Compound  Case  Theory  Remark  Total energy of the corresponding bulk phase relative to the bulk m-phase (P21/c) [meV per cation]
vacuum-separated HfO2 (001) slab containing 4 cation planes and constructed from the tetragonal structure (space group P42/nmc)  indexed on a 3.6 × 3.6 × 5.2 Å cell, with 2 H2O taken up on each face per 25 Å² cell  r2SCAN on r2SCAN+rVV10 geometries  not checked against measurements  147.5
vacuum-separated Hf0.5Zr0.5O2 (110) slab containing 5 cation planes and constructed from the tetragonal structure (space group P42/nmc)  indexed on a 3.6 × 3.6 × 5.2 Å cell, Hf and Zr in alternate planes, bare  one-shot HSE06 on r2SCAN+rVV10 orbitals and geometries  not checked against measurements  125.9
isolated slab with 8 metal-atom layers built from bulk ferroelectric Pca21 ZrO2 in the (011) orientation  polar axis c, with 3 NH3 taken up on each face per 38 Å² cell  one-shot HSE06 on r2SCAN+rVV10 orbitals and geometries  not checked against measurements  62.4